Calculated properties

1. SbSeI (Pnma): B3LYP (remark: it relaxed far from the starting structure; the highest of several in any direction) LO phonon at Γ 228 cm⁻¹
2. zircon-type TmPO<sub>4</sub>: r2SCAN0 (remark: the highest of several in any direction) LO phonon at Γ 1239 cm⁻¹
3. RbClO3 (R3m): r²SCAN (remark: the highest of several in any direction) LO phonon at Γ 1021 cm⁻¹
4. spinel ZnMn<sub>2</sub>O<sub>4</sub>: revPBE+D3 (remark: the highest of several in any direction) LO phonon at Γ 669 cm⁻¹
5. FePS<sub>3</sub> (C2/m): GGA-PBE (remark: the highest of several in any direction) LO phonon at Γ 563 cm⁻¹
6. spinel ZnGa<sub>2</sub>O<sub>4</sub> (Fd-3m): PBE0 (remark: the highest of several) LO phonon at Γ 680 cm⁻¹
7. matlockite-type BiOI: RPBE (remark: it relaxed far from the starting structure; the highest of several in any direction) LO phonon at Γ 452 cm⁻¹
8. WOCl<sub>4</sub> (I4): HSE (remark: the highest of several in any direction) LO phonon at Γ 966 cm⁻¹
9. brucite (Mg(OH)<sub>2</sub>): r2SCANh (remark: the highest of several in any direction) LO phonon at Γ 3908 cm⁻¹
10. NiWO<sub>4</sub> (P2/c): PBE+U (remark: the highest of several in any direction) LO phonon at Γ 867 cm⁻¹
11. zircon-type ScPO<sub>4</sub>: GGA-PBEsol (remark: the highest of several in any direction) LO phonon at Γ 1176 cm⁻¹
12. corundum-type Mg<sub>4</sub>Ta<sub>2</sub>O<sub>9</sub>: r²SCAN (remark: the highest of several in any direction) LO phonon at Γ 817 cm⁻¹
13. bismuthinite (Bi2S3) (Pnma): HSE (remark: the highest of several in any direction) LO phonon at Γ 315 cm⁻¹
14. wurtzite BeO (P6<sub>3</sub>mc): LDA (remark: the highest of several in any direction) LO phonon at Γ 1108 cm⁻¹ [observed: zone-centre LO phonon 1085 cm⁻¹ (wurtzite, single crystal, A1)]
15. rhombohedral CrBr<sub>3</sub>: HSE06+D3 (remark: D3 may have made this false; the highest of several in any direction) LO phonon at Γ 328 cm⁻¹
16. perovskite RbCoF<sub>3</sub>: r2SCAN+U, with HSE06's ε∞ (remark: the highest of several) LO phonon at Γ 476 cm⁻¹
17. pyrophanite (MnTiO<sub>3</sub>) (R-3): r2SCAN+rVV10 (remark: the highest of several in any direction; with HSE06's ε∞) LO phonon at Γ 774 cm⁻¹
18. portlandite Ca(OH)<sub>2</sub>: PBE+D3 (remark: the highest of several in any direction) LO phonon at Γ 3710 cm⁻¹
19. delafossite LaCuO<sub>2</sub> (R-3m): r2SCAN+rVV10 (remark: the highest of several in any direction) LO phonon at Γ 707 cm⁻¹
20. sanmartinite (ZnWO<sub>4</sub>): GGA-PBEsol (remark: the highest of several in any direction) LO phonon at Γ 874 cm⁻¹
21. orthorhombic YFeO<sub>3</sub>: r2SCAN+D4 (remark: the highest of several in any direction; with HSE06's ε∞) LO phonon at Γ 694 cm⁻¹
22. K<sub>3</sub>GdF<sub>6</sub> (P2<sub>1</sub>/c): LDA (remark: the highest of several in any direction) LO phonon at Γ 457 cm⁻¹
23. K<sub>4</sub>Nb<sub>6</sub>O<sub>17</sub> (Pna2<sub>1</sub>): r2SCAN+rVV10 (remark: the highest of several in any direction) LO phonon at Γ 945 cm⁻¹
24. Cs<sub>2</sub>AgBiBr<sub>6</sub> double perovskite: BLYP (remark: the highest of several) LO phonon at Γ 149 cm⁻¹